First-principles data

## monoclinic zirconium dioxide (No. 14), carbon-on-oxygen substitution neighboring an oxygen-site vacancy (C_O–V_O), at the energy minimum of the migration path
r²SCAN results
remark: not checked against measurements
relaxation volume ΔV_rel of the 0 charge state: 5.9 Å³

## diamond cubic silicon, substitutional aluminum neighboring substitutional tin (Al_Si–Sn_Si), most stable configuration of each charge state
r²SCAN results
relaxation volume ΔV_rel of the 0 charge state: 16.7 Å³
slope of the defect formation energy versus biaxial strain in the (001) plane (tensile positive) for charge state 0: -128 meV/%
lowest slope of formation energy vs. tensile strain among defect orientations, uniaxial stress along [110], charge 0: -89 meV/%
dE_f/dε for uniaxial stress ∥ [110] (ε > 0 in tension, q = 0, max. over orientations): -31 meV/%

## monoclinic gallium(III) oxide, potassium-on-gallium substitution (K_Ga), most stable configuration of each charge state
DD-r2SCAN results
remark: not checked against measurements
relaxation volume in charge state -2 with the Fermi level at the valence band maximum: 17.6 Å³
ΔV_rel (q = -2, EF = EC): 3.3 Å³
gradient of formation energy against tensile biaxial strain, (001) plane, charge -2, p-type limit (EF at VBM): -359 meV/%
strain sensitivity of the charged-state formation energy at the VBM, q = -2, uniaxial tensile stress along [100], signed per unit tensile strain: -64 meV/%

## baddeleyite-type hafnia, copper-on-hafnium substitution (Cu_Hf), most stable configuration of each charge state
HSE results
remark: not checked against measurements
relaxation volume in charge state -2 with the Fermi level at the valence band maximum: 2.9 Å³
ΔV_rel (q = -2, EF = EC): 2.8 Å³

## α-aluminum oxide, carbon-on-aluminum substitution (C_Al), most stable configuration of each charge state
r²SCAN results
remark: not checked against measurements
relaxation volume in charge state -1 with the Fermi level at the valence band maximum: 1.7 Å³
ΔV_rel (q = -1, EF = EC): -6.3 Å³
gradient of formation energy against tensile biaxial strain, (001) plane, charge -1, p-type limit (EF at VBM): -67 meV/%
strain sensitivity of the charged-state formation energy at the VBM, q = -1, uniaxial tensile stress along [100], signed per unit tensile strain: -23 meV/%

## hexagonal gallium(III) nitride, zinc-on-gallium substitution neighboring a gallium-site vacancy (Zn_Ga–V_Ga), at the energy minimum of the migration path
GGA-PBEsol results
remark: the pair may not be bound; a rival form or path lies close; not checked against measurements
relaxation volume in charge state -4 with the Fermi level at the valence band maximum: 6.9 Å³
ΔV_rel (q = -4, EF = EC): -15.5 Å³

## wurtzite AlN (P63mc), O on N's site next to a vacancy of Al, in its lowest form at each charge
HSE results
remark: not checked against measurements
relaxation volume in charge state -2 with the Fermi level at the valence band maximum: 3.7 Å³
ΔV_rel (q = -2, EF = EC): -10.3 Å³
gradient of formation energy against tensile biaxial strain, (001) plane, charge -2, p-type limit (EF at VBM): -336 meV/%
strain derivative of the defect formation energy for uniaxial stress along [100] (tensile strain positive), charge state -2, EF at the VBM, minimum over defect orientations: -125 meV/%
max. dE_f/dε over orientations (uniaxial stress ∥ [100], tensile ε > 0, q = -2, EF = E_VBM): -108 meV/%

## HZO (HfZrO4) (No. 7), carbon-on-oxygen substitution neighboring a fluorine-on-oxygen substitution (C_O–F_O), alloy with ordered site occupancies, energetically preferred defect structure taken separately for each charge
HSE results
remark: not checked against measurements
relaxation volume in charge state -2 with the Fermi level at the valence band maximum: 10.0 Å³
ΔV_rel (q = -2, EF = EC): 6.5 Å³